r2SCAN run on zinc-blende indium phosphide, Mg-O pair (Mg(In)–O(P)), charge 0, C3v symmetry, local vibrational mode: the 3rd highest of 4, shared by the defect's Mg and O, in a phonon gap (remark: its lab check passed, but had no case like this) finished: harmonic ¹⁶O → ¹⁸O isotope shift for the defect O atom = -1.3 cm^-1, ²⁴Mg → ²⁶Mg isotope shift of the harmonic frequency (defect Mg atom substituted) = -3.9 cm^-1
r2SCAN run on wurtzite AlN (P63mc), B on Al's site next to Mg on Al's site, charge 0, Cs symmetry, local vibrational mode: the highest of 3, mainly a stretch of N-B finished: change in harmonic wavenumber when the defect's boron-11 atom is replaced by boron-10 = 32.2 cm^-1, harmonic ¹⁴N → ¹⁵N isotope shift for an N atom 1.47 Å from the defect B atom = -10.5 cm^-1
r2SCAN run on rock-salt magnesium oxide, Al-B pair (Al(Mg)–B(Mg)), charge +2, Cs symmetry, local vibrational mode: the 4th highest of 4 (remark: its lab check passed, but had no case like this) finished: change in harmonic wavenumber when the defect's boron-11 atom is replaced by boron-10 = 20.6 cm^-1
r2SCAN run on ordered Hf0.5Zr0.5O2 (#7), Al-C pair (Al(Hf)–C(O)), polar orthorhombic phase, Hf and Zr in alternate (001) planes, charge 0, at a 3-fold site of O, C1 symmetry, local vibrational mode: the highest of 2, shared by the defect's C and Al (remark: its lab check passed, but had no case like this) finished: harmonic isotopic shift Δν relative to ¹²C on ¹³C labeling of the defect's C atom = -18.6 cm^-1
r2SCAN run on anatase titanium dioxide (#141), Mg-H pair (Mg(Ti)–H(i)), charge -1, C1 but nearly Cs symmetry, local vibrational mode: the 2nd highest of 2, a bend or wag of H across its bond to O finished: ¹⁶O → ¹⁸O isotope shift of the harmonic frequency for an O atom 0.97 Å from the defect H atom = -2.7 cm^-1
r2SCAN run on diamond-cubic germanium, Al-H pair (Al(Ge)–H(i)), at the measured lattice, charge 0, Cs symmetry, local vibrational mode: the highest of 5, an asymmetric Ge-H-Al stretch (remark: the cell may be too small; rough, as the stretch pulls hard on its neighbours) finished: Δω_harm (H→D at the defect) = -611.8 cm^-1, H/D wavenumber ratio in the harmonic approximation on deuteration of the defect = 1.408
r2SCAN run on β-silicon carbide, B-B pair (B(Si)–B(Si)), 3C polytype, charge -1, Cs symmetry, local vibrational mode: the 3rd highest of 4, mostly of atoms other than the defect's B and B, in a phonon gap (remark: its lab check passed, but had no case like this) finished: harmonic frequency shift Δω of the defect with a ¹⁰B–¹⁰B pair relative to ¹¹B–¹¹B = 2.5 cm^-1
r2SCAN run on baddeleyite (zirconia), Ti-O pair (Ti(Zr)–O(i)), charge +1, C1 symmetry, local vibrational mode: the only one, mainly a stretch of O-O (remark: its lab check passed, but had no case like this) finished: harmonic ¹⁶O → ¹⁸O isotope shift for the defect O atom = -25.8 cm^-1, isotopic shift in harmonic frequency on substituting ¹⁸O for ¹⁶O at a site 1.38 Å from the defect's O = -28.6 cm^-1
r2SCAN run on hafnon (hafnium silicate), F-vacancy pair (F(O)–Va(Hf)), charge -1, C1 symmetry, local vibrational mode: the highest of 3 found about its light atoms, mainly a stretch of Si-F, in a phonon gap (remark: its lab check passed, but had no case like this) finished: ²⁸Si→³⁰Si isotope shift of the harmonic frequency for one Si atom 1.61 Å from the defect's F = -9.9 cm^-1
r2SCAN run on cubic gallium phosphide, O-Si pair (O(P)–Si(Ga)), charge 0, Cs symmetry, local vibrational mode: the 4th highest of 6, in a phonon gap (remark: its lab check passed, but had no case like this) finished: harmonic ¹⁶O → ¹⁸O isotope shift for the defect O atom = -3.7 cm^-1, ²⁸Si→³⁰Si isotope shift of the harmonic frequency for the defect's Si atom = -0.6 cm^-1
r2SCAN run on HfO2 (Pca21), C on O's site next to La on Hf's site, charge -1, at a 4-fold site of O, C1 symmetry, local vibrational mode: the only one, an asymmetric Hf-C-Hf stretch (remark: its lab check passed, but had no case like this) finished: harmonic isotopic shift Δν relative to ¹²C on ¹³C labeling of the defect's C atom = -29.8 cm^-1
r2SCAN run on 2H-WSe2 (P63/mmc), Re on W's site next to interstitial H, 2H polytype, at the measured lattice, charge +1, C2v symmetry, local vibrational mode: the highest of 3 finished: Δω_harm (H→D at the defect) = -416.4 cm^-1, H/D wavenumber ratio in the harmonic approximation on deuteration of the defect = 1.411